Calculated properties

Task: estimate the r²SCAN result for cubic scandium trialuminide (space group No. 221) (L12 structure, in uniaxial strain normal to (100), lateral lattice held).
Answer: lowest phonon frequency at 9% tensile strain (small-supercell wavevectors, translational modes excluded, negative if imaginary) 3.25 THz and lowest phonon frequency at 12% tensile strain (small-supercell wavevectors, translational modes excluded, negative if imaginary) 1.70 THz